r2SCAN predicts that Ba substituting for La in LaIr3Pt2 (P6/mmm) (1 in 6) has a lattice parameter along the a axis of 5.384 Å, a length of lattice vector c of 4.342 Å, an average distance from the dopant site to its 18 nearest neighbors of 3.373 Å and a ΔV_atom/V_atom of 0.602 %.
r2SCAN predicts that Pd5Ag2Te (I4mm) has a lattice parameter along the a axis of 6.741 Å and a length of lattice vector c of 5.833 Å.
r2SCAN predicts that Sc(Zr) in K2Li2ZrTe4 (C222) (1 in 4) has a lattice parameter along the a axis of 6.582 Å, a lattice parameter b of 14.38 Å, a length of lattice vector c of 6.557 Å, an average distance from the dopant site to its 4 nearest neighbors of 2.767 Å and a ΔV_atom/V_atom of -1.216 %.
PBEsol gives a (010) film of Mg2CuNiGe2 (about 12 Å thick ({001} on the underlying tetragonal axes)) a lattice parameter along the a axis of 5.552 Å, a lattice parameter b of 5.556 Å, an average nearest-neighbor distance of 2.523 Å and a distance between the outermost atomic planes of 9.882 Å.